First-principles data

Formula	Case	Method	Remark	Result
bare (0001) face of ruthenium	reaction Ru(dmbd)(CO)3 → Ru(dmbd)(CO)2* + CO* (Ru(dmbd)(CO)3 = tricarbonyl(2,3-dimethylbutadiene)ruthenium) at a full inhibitor layer of 3-hexyne (bound by hexyne → C6H9* + ½ H2; 3.2 per nm²), lateral cell area 1.57 nm², under 10 Pa of gas	transition-state theory on optB88-vdW//r²SCAN+rVV10	not checked against measurements; with estimated vibrations	Arrhenius activation energy of the reaction from the adsorbed state (250 °C) 1.79 eV; log10 of the rate constant of the reaction from the adsorbed state in s⁻¹ (250 °C) -5.5; log10 of the reverse rate constant in s⁻¹ (250 °C) -4.8; log10 of the reaction probability per collision (250 °C) -19.6
amorphous Ga-Zn-O with Ga:Zn = 1:5	Zn atom (bonded to 4 O; 2.49 Å from the defect) at an O vacancy holding two H (charge +2; as one H on metal and a hydroxyl; the missing O was bonded to 4 Zn; nearest metals Zn at 2.1 Å, Zn at 2.2 Å, Zn at 2.3 Å, Zn at 2.8 Å and Zn at 3.7 Å)	DFT-r2SCAN	not checked against measurements; a learned potential made the glass; without the cell's charged background, about 0.2 eV higher per unit of positive charge; with the core hole its sign may differ	initial-state Zn 1s binding-energy shift (relative to its element's mean in the defect-free film) 0.02 eV; initial-state Zn 1s binding-energy shift (relative to the same atom without the defect) 0.30 eV